Computed values

KMg4PAs2 (P4/mmm), at 3 GPa by r²SCAN (remark: doubtful) -> electron band mass 0.39 m_0